r2SCAN meta-GGA gives δ-TaNi₃ a √⟨v_F²⟩ of 3.17 10⁵ m/s.
r2SCAN meta-GGA predicts that Li₂AgAl [Fm-3m] has a √⟨v_F²⟩ of 11.58 10⁵ m/s.
r2SCAN meta-GGA predicts that HfBe₁₂ [I4/mmm] has a √⟨v_F²⟩ of 7.37 10⁵ m/s and a largest plasma frequency divided by the smallest of 1.46.
r2SCAN meta-GGA gives AlHf₄N₃ [P6₃/mmc] a √⟨v_F²⟩ of 4.61 10⁵ m/s.